Q: What does r2SCAN give for HoNi2Ge2 [I4/mmm, #139]?
A: The formation energy is -0.72 eV/atom.

Q: What does r2SCAN give for Sc8PtCu2 [C2/m, #12]?
A: The nearest neighbours (Sc–Cu) is 2.55 Å and the nearest neighbours (Sc–Pt) is 2.75 Å.

Task: estimate the r²SCAN+U result for MoSbO5 [P21/c, #14].
Answer: bulk modulus 98 GPa

Task: estimate the HSE06 result for CaGeSe2 [Pmn21, #31].
Answer: calculated least direct gap 1.41 eV and calculated band gap with spin-orbit coupling 1.35 eV

Q: What does r2SCAN give for AuZnAl4 [P4/mmm, #123]?
A: The colour CIELAB (L*) is 77, the colour CIELAB (a*) is -3, the colour CIELAB (b*) is -13 and the colour CIELAB (C*) is 13.

Task: estimate the HSE06 result for ordered Mg0.5Cd0.5Te [Pmc21, #26].
Answer: calculated least direct gap 2.42 eV, calculated band gap with spin-orbit coupling 2.13 eV and calculated least direct gap with spin-orbit coupling 2.13 eV

Task: estimate the r2SCAN result for Ba2AgZn3 [Fmmm, #69].
Answer: colour CIELAB (L*) 86, colour CIELAB (a*) -1, colour CIELAB (b*) 6 and colour CIELAB (C*) 6

Q: What does r²SCAN+U give for Ra2UAmO6 [C2/m, #12]?
A: The energy above hull is 0.0 meV/atom and the density is 9.64 g/cm³.